First-principles data

CrWO4 [Cmmm], (111) surface, ending in 2 O over CrW | r2SCAN+U | isotropic part of the surface stress tensor (positive for tension): 1.0 N/m